According to PBE, a (111)-cut slab of MnPt$_3$ (thickness t ≈ 9 Å) has a net magnetic moment of 1.10 μB per atom. According to PBE0@PBE, the Ge$_5$Si(100) surface (Imm2) (H-passivated thin film, t = 6.1 Å) has a calculated smallest direct gap of 2.828 eV. According to PBE, a (010)-cut slab of InAlN$_2$ (≈12-Å-thick layer with the outermost In substituted by Y, indices in the ordered crystal's lattice basis) has an ionization potential of 3.02 eV. According to HSE06, the rock-salt barium sulfide(110) surface (Fm$\bar{3}$m) (film thickness 15.7 Å) has a calculated smallest direct gap of 2.602 eV. Measurements on bulk BaS (NaCl type, Fm-3m) find a smallest direct gap of 3.94 eV (single crystal, 2 K, direct gap at X point). According to PBE, the α-lithium nitride(10$\bar{1}$0) surface (film thickness 15.6 Å) (remark: doubtful: it includes the strain energy of another functional's geometry) has a surface energy of 0.47 J/m². According to PBEsol, the V$_\text{C}$[0] defect (site 3 of 6) in ZrSiC$_2$ (P3m1) (36-atom host supercell) (remark: doubtful: the moment doesn't fit the electron count, so bands are partly filled on this k-mesh) has a calculated widest gap near the Fermi level of 0.379 eV and a calculated gap between filled and empty levels of 0.000 eV. At the MACE-MPA-0 (machine-learned potential) level, Nb$_2$MoWS$_4$Se$_4$ (Pm) (remark: doubtful: it includes the strain energy of another functional's geometry) shows an energy of mixing from NbWS2Se2 and NbMoS2Se2 in the Pm structure of 0.917 meV/atom. At the LDA level, the Y$_2$Ni$_2$BiSb(11$\bar{2}$0) surface (R3m) (film thickness 4.5 Å) shows an electron affinity of 2.97 eV. According to PBE, the PtNiTe$_2$(11$\bar{2}$0) surface (R3m) (film thickness 3.9 Å) (remark: doubtful: it includes the strain energy of another functional's geometry) has a surface energy of 0.45 J/m². At the PBE level, the SnSi$_3$C$_2$Ge$_2$(11$\bar{2}$0) surface (P3m1) (film thickness 9.1 Å) shows a surface energy of 0.68 J/m². According to PET-MAD-S 1.6 (machine-learned potential), the Nb$_\text{W}$ defect in ZrTa$_2$WC$_4$ (Cmmm) (1 of 4 replaced) has a substitution energy of -1.67 eV. According to PBEsol, rock-salt hafnium nitride has a density of states within about 0.4 eV of the Fermi level of 0.301 states/eV per atom. At the LDA level, the V$_\text{O}$[0] defect (2-fold site) in La$_2$Si$_3$O$_9$ (P6$_3$/m) (28-atom host supercell) shows a mean outward shift of the defect site's first shell of neighbours of -0.231 Å and a largest shift of a host atom of 0.325 Å. According to PET-OMat-S (machine-learned potential), In2GaAlSb2As2 (Pmm2) has a formation energy of -0.19 eV per atom. According to PET-OMat-S+D3(BJ) (machine-learned potential), NiClI (R3m) has a bulk modulus of 46 GPa. According to MACE-MPA-0+D3(BJ) (machine-learned potential), the V$_\text{Sb}$[0] defect in α-antimony telluride (supercell of 35 atoms, under antimony-rich conditions) has a formation energy of 0.94 eV.